r2SCAN+U predicts that monoclinic Cu<sub>2</sub>MgTiO<sub>4</sub> (C2/m) has a formation energy of -2.2 eV/atom.

r2SCAN+rVV10 gives CaSnN2 (I41/amd) a formation energy of -0.6 eV/atom.

DFT (r2SCAN) gives orthorhombic SrGa<sub>2</sub>Si<sub>4</sub> (Cmc2<sub>1</sub>) a formation energy of -0.2 eV/atom.

DFT (r2SCAN) gives MnFeB6 (Cm) a formation energy of -0.2 eV/atom.

hybrid DFT (HSE06) predicts that Mg5Hf2N6 (C222) has a formation energy of -1.0 eV/atom.

DFT (r2SCAN) predicts that rhombohedral Ca<sub>2</sub>HfSnO<sub>6</sub> (R3) has a formation energy of -3.0 eV/atom.

DFT (r2SCAN) predicts that monoclinic Y<sub>2</sub>Sc<sub>2</sub>Te<sub>3</sub>Se<sub>2</sub>S<sub>2</sub> (P2/m) has a formation energy of -1.7 eV/atom.

DFT (r2SCAN) predicts that orthorhombic barium dioxide (Pnnm) has a formation energy of -2.0 eV/atom. When BaO2 (I4/mmm) is measured, the formation enthalpy is -629.7 kJ/mol (298 K).

DFT (r2SCAN) gives Zr2N (I41/amd) a formation energy of -1.4 eV/atom.

HSEsol gives trigonal AuSi<sub>2</sub>P<sub>3</sub> (P3m1) a formation energy of -0.1 eV/atom.

r2SCAN+rVV10 predicts that Sr3NdGe4O12 (P4/mmm) has a formation energy of -2.6 eV/atom.

DFT (r2SCAN) predicts that cubic V<sub>3</sub>Co<sub>20</sub>B<sub>6</sub> (Fm-3m) has a formation energy of -0.2 eV/atom.

r2SCAN+rVV10 predicts that rhombohedral CoMoTe<sub>4</sub> (R3m) has a formation energy of -0.2 eV/atom.

DFT (r2SCAN) predicts that TlGeTaO5 (Pna21) has a formation energy of -2.2 eV/atom.

DFT (r2SCAN) gives cubic TiNb<sub>6</sub>MoC<sub>8</sub> (Fm-3m) a formation energy of -0.6 eV/atom.

r2SCAN+rVV10 predicts that orthorhombic ZnAlAsSe (Pmn2<sub>1</sub>) has a formation energy of -0.7 eV/atom.